crystal  symmetry  system  method  remark  result
amorphous ZrSiO4  -  reaction Si-O + H2O → Si-OH + H-O of one molecule with one Si-O bond, at one 1.58 Å bond picked as typical, with the attacked Si bonded to 4 O, and the leaving O to 1 Si and 1 Zr at an angle of 140° to the bond  r²SCAN on r²SCAN+rVV10 geometries  barely checked against measurements; a learned potential made the glass; other bonds change too; probably about 0.2 eV too low, to judge by coupled cluster on molecules; the search is unsure in glasses with a metal; the attacked bond doesn't fully break  transition-state energy relative to the gas-phase molecule and pristine glass 1.32 eV
free-standing (001) slab of polar orthorhombic (Pca21) ZrO₂ with 6 cation layers  -  polar axis c, with 2 × (OH⁻ added on the positive face and H⁺ added on the negative face) per 27 Å² cell, faces named by its polarization as cut  HSE06 on r²SCAN+rVV10 geometries  not checked against measurements  parent-crystal ΔE vs. bulk monoclinic (P21/c) 62.7 meV per cation
freestanding anatase (I41/amd) TiO₂ (001) slab with 6 cation layers  -  2×2 lateral supercell (A = 57 Å²), top and bottom surfaces each carrying 8 H₂O  r²SCAN on r²SCAN+rVV10 geometries  not checked against measurements; these methods wrongly put other TiO2 phases below rutile  E_rel (refs. bulk P42/mnm rutile and free H₂O, 0 K) -289.6 meV per cation; relative energy of the corresponding bulk phase (bulk rutile, P42/mnm, taken as zero) -42.5 meV per cation
gaseous Ta(SiMe3)Cl4  -  name: tetrachloro(trimethylsilyl)tantalum  ωB97M-V//ωB97X-D3(BJ)  -  proportion of the orbital vacated on vertical ionisation lying outside the occupied shells of the free atoms 4 %; root-mean-square radius of the orbital emptied on vertical ionisation 2.0 angstrom
Cl/Pt(111) with 1.2 Cl atoms nm⁻² adsorbed on the originally clean surface  -  0.80 nm² surface cell  r²SCAN+rVV10  from a provisional projection; r2SCAN+rVV10's magnetism here may be an artefact  initial-state average ICOHP of the back bonds to Pt left unbroken, for surface Pt that gains 1 added Cl neighbours -1.08 eV; average back-bond ICOHP to Pt after surface modification (unbroken bonds, surface Pt with 1 added Cl) -1.00 eV
amorphous InGaZnO4 (cooled at 3 K/ps)  -  Zn atom (neighbours O at 1.91, 1.99, 2.09 and 2.26 Å; H at 1.81 Å; nearest metal Zn at 2.81 Å; 1.81 Å from the defect) at an O vacancy holding one H (charge +1; as H on metal; the missing O was bonded to 2 In, 1 Ga and 1 Zn; nearest metals In at 2.1 Å, Zn at 2.2 Å, Ga at 2.2 Å, In at 2.8 Å and Ga at 3.3 Å)  r²SCAN ΔSCF  not checked against measurements; a learned potential made the glass; includes a lasting rearrangement of the glass; without the cell's charged background, about 0.2 eV higher per unit of positive charge  Zn 2p core-level binding energy shift relative to the Zn average in the defect-free film -0.07 eV
amorphous HfO₂ surface bearing 6.7 OH groups per nm²  -  reaction [C4H4N]* + HfCl4 → Cl* + [C4H4N]HfCl3 at a full inhibitor layer of pyrrole (bound by pyrrole + OH* → C4H4N* + H2O; 3.3 per nm²), 1.19 nm² periodic slab, gas held at 10 Pa  transition-state theory on rev-vdW-DF2//r²SCAN+rVV10  not checked against measurements; in the adsorbed product the ligand only bridges to the surface; one patch of a glass that a learned potential made; other bonds change too; with estimated vibrations  activation energy from the local Arrhenius slope for gaseous product desorption at 250 °C 0.71 eV; common logarithm of k_des in s⁻¹ for the volatile product at 250 °C 12.4
Mo₃Si  Pm3̄n, #223  complex of one Mo atom on an Si site and one Si vacancy  DFT (r2SCAN)  not checked against measurements  migration volume ΔVm 5.5 Å³; effective attempt frequency ν* from the Vineyard formula 230 THz; imaginary mode frequency at the transition state (absolute value) 2.2 THz
gaseous SnH2(C2H4)⁺  -  doublet, cation of: (ethylene)dihydridotin  ωB97X-D3(BJ)  -  net atomic charge of tin in the Hirshfeld scheme 0.64 e; Hirshfeld net atomic charge of each hydrogen atom bonded only to the central tin atom -0.01 e; Hirshfeld charge on the C2H4 ligand 0.39 e; Sn Hirshfeld spin population 0.70; Hirshfeld spin on each terminal H bound directly to the central Sn 0.08; Hirshfeld spin population on the ethylene ligand 0.14
Si(100)-(2×1), with one H on each dimer atom  -  etch step H(g) → H (on its neighbour Si), with the surface's Si-Si parted (the first reaction of H• near the Si-Si back bond of (*Si)2(*SiH)SiH), 1.18 nm² cell  HSE06-D3(BJ)//r²SCAN+rVV10  not checked against measurements  reaction energy referenced to the separated reactants -0.95 eV
polar orthorhombic (Pca21) Hf₀.₅Zr₀.₅O₂ with La on 6.25% of the cation sites and P on 6.25% of the cation sites  -  cell and ions relaxed to zero stress, single Hf₁₄Zr₁₄La₂P₂O₆₄ SQS cell, single-domain state, 1 along the long axis, 3 along P measured from the fluorite phase  hybrid DFT (HSE06)  not checked against measurements; the polar phase is strongly distorted; a more distorted form of the stress-free polar phase is lower; uncertain, as one strain is very soft; functionals disagree widely  d33 piezoelectric coefficient 38.3 pm/V
Ru(0001) (clean) vs. a-TiO₂ (4.1 OH nm⁻²)  -  initial uptake of tricarbonyl(2,3-dimethylbutadiene)ruthenium with no inhibitor, precursor partial pressure 10 Pa  transition-state theory on r²SCAN+rVV10 (no better than guessing on published processes)  this method missed its lab check on sticking probabilities; first steps on ideal surfaces, not a film's selectivity; one patch of a glass that a learned potential made; the limits are for a further step that takes 1 s or no time; this approach missed its lab check on selectivity; uptake on Ru(0001) may be too high  lower bound on the base-10 logarithm of the uptake rate on Ru(0001) relative to TiO₂ at 150 °C 3.9; lower bound on the base-10 logarithm of the uptake rate on Ru(0001) relative to TiO₂ at 250 °C 4.3; lower bound on the base-10 logarithm of the uptake rate on Ru(0001) relative to TiO₂ at 350 °C 4.5; upper limit of log10 of the uptake rate on Ru(0001) over that on TiO₂ at 150 °C 12.0; upper limit of log10 of the uptake rate on Ru(0001) over that on TiO₂ at 250 °C 13.3; upper limit of log10 of the uptake rate on Ru(0001) over that on TiO₂ at 350 °C 11.9
amorphous SiO₂ slab bearing 4.1 OH per square nanometer of surface  -  band of the rock of CH3 bonded to N (the 2nd highest in wavenumber of 3 such; 3 modes per cell) at the reacting site before the step O-H* + O-Hf(C5H5)(NMe2)2* → (O)2Hf(C5H5)(NMe2)* + HNMe2 (earlier: HfCp(NMe2)3 binds at O-H and loses NMe2 as HNMe2), cell area 1.5 nm²  r²SCAN+rVV10  not checked against measurements; one small patch, and a learned potential made the glass  IIR per cell (E ⊥ surface) 3.2 km/mol
extra Ga atom in porous organosilicate glass (SiCOH) with two methyl groups to three Si  -  averaged over the lowest-energy site in each cell  r²SCAN+rVV10 on r²SCAN geometries  not checked against measurements; the glass is a bond-switching model; inside a band  (1+/2+) defect level above the top of the valence band -0.39 eV
W native oxide (a-WO₃ model, OH coverage 4.1 nm⁻²) versus a-SiO₂ (OH coverage 4.1 nm⁻²)  -  initial uptake of (cyclopentadienyl)trimethoxohafnium with no inhibitor, precursor partial pressure 10 Pa  transition-state theory on ωB97M-V//r²SCAN+rVV10 (no better than guessing on published processes)  r2SCAN+rVV10 missed its lab check on sticking probabilities; first steps on ideal surfaces, not a film's selectivity; one patch of a glass that a learned potential made; the slab has a lower form; this approach missed its lab check on selectivity; uptake on oxidised W may be too high  log10 of the uptake rate on oxidised W over that on SiO₂ at 150 °C 0.0; log10 of the uptake rate on oxidised W over that on SiO₂ at 250 °C 0.1; log10 of the uptake rate on oxidised W over that on SiO₂ at 350 °C 1.0
CH₃C(O)NCH* + O* → CH₃C(O)NC* + OH* on Ir(111)  -  -  harmonic transition-state theory on optB88-vdW//rev-vdW-DF2  the same calculation in rev-vdW-DF2 missed its lab check on barriers  log10(kf/s⁻¹) at 200 °C, per site at unit coverages 0.5; log10(kf/s⁻¹) at 300 °C, per site at unit coverages 2.8; log10(kf/s⁻¹) at 400 °C, per site at unit coverages 4.5; log10 of the reverse reaction rate per site in s⁻¹ at unit coverages and 300 °C 1.7
SiCl2SiCl3* on Ni/Si-terminated NiSi(111) with Si* preadsorbed at 2.6 nm⁻²  -  A = 1.16 nm²  rev-vdW-DF2  this method missed its lab check on clean surfaces  ΔE_form with HCl, SiH₄ and H₂ gases as the energy reference -4.98 eV; ΔΔE_ads vs. clean surface (positive = weaker binding) 0.35 eV
hydroxylated wurtzite ZnO(0001), with 5.6 bridging OH per nm²  -  etch step *Zn + *OH + HBr(g) → *Zn-Br + H2O(g) (HBr turning OH into H2O), 1.08 nm² surface cell  HSE06-D3(BJ)//r²SCAN+rVV10  the polar slab has an unscreened field  calculated energy gap Eg of the thin slab with its surface states prior to the reaction 2.83 eV; vacuum-aligned HOMO level of the starting slab -5.01 eV; LUMO level of the slab before the etch step (E_vac = 0) -2.18 eV; calculated post-step slab gap (thin slab, incl. surface states, free of gaseous products) 2.90 eV; top of the slab's occupied states relative to vacuum at the end of the step, with any evolved gas removed -6.04 eV; lowest unoccupied eigenvalue of the reacted slab, referenced to the vacuum level, with no gas-phase products present -3.14 eV
[CeF(OH)(H₂O)₆]²⁺(aq)  -  square antiprismatic, spin multiplicity 1  ωB97M-V/SMD//B3LYP-D4 with no outer waters  -  IAO net charge q(Ce) 1.45 e; IAO atomic charge of the fluorine ligand -0.43 e; average net charge per water ligand from IAO population analysis 0.20 e; OH ligand charge (IAO) -0.21 e; most positive IAO partial charge among the hydrogen atoms 0.436 e
clean W(110) surface  -  reaction Mo(cht)(CO)3 → C10H7MoO3* + H* (by C-H scission; Mo(cht)(CO)3 = tricarbonyl(cycloheptatriene)molybdenum) at a full inhibitor layer of trimethoxy(propyl)silane (bound by Si(nPr)(OMe)3 → SiC5H13O2* + CH2O* + ½ H2; 2.0 per nm²), 1.48 nm² periodic slab, gas held at 10 Pa  transition-state theory on r²SCAN+rVV10  not checked against measurements; an unconfirmed saddle; the inhibitors move aside, over an unknown barrier; with estimated vibrations  log10(A / s⁻¹) for the reaction from the adsorbed state at 250 °C 9.4; log10(k/s⁻¹) from the adsorbed state at 250 °C -8.9
Σ17 (410)[001] symmetric tilt grain boundary in bcc Nb  -  -  PBEsol + Landauer transport  the same calculation in r2SCAN missed its lab check; may depend on the cell's size  RA product 0.517 fΩ m²; average probability of electron reflection 50.1 %; Landauer conductance per unit cross-sectional area 0.9709 ×10¹⁵ S/m²
amorphous Al2O3 between TiN(001) electrodes  -  Al atom (bonded to 5 O at 1.76 to 2.13 Å; 4.0 Å into the amorphous Al2O3 from the electrode's outer plane) in a stack  r²SCAN ΔSCF  atoms' shifts narrowly missed their lab check; one small model of the interface; the stack has a lower, rebuilt form; the oxide's binding energies are probably too high  binding energy of the aluminum 2p core level from the Fermi energy, calibrated using one experimental line 76.04 eV
product complex of the gas-phase silylation MoO2(acac)2 + SiH4 → MoO2(SiH3)(acac) + Hacac  -  singlet; Hacac: acetylacetone (enol), acac: acetylacetonate  ωB97X-D3(BJ)  -  entropy minus the summed entropies of the isolated reactants, all at 1 bar and 298 K -130.5 J/(mol K); Hirshfeld partial charge summed over the first reactant's atoms -0.02 e
the reaction SiHOC(CH3)(CHC(CH3)(O))* → acac* + SiH* on Co(0001)  -  acac: acetylacetonate  r²SCAN+rVV10//rev-vdW-DF2  the same calculation in rev-vdW-DF2 missed its lab check  transition-state energy relative to the adsorbed reactant 0.93 eV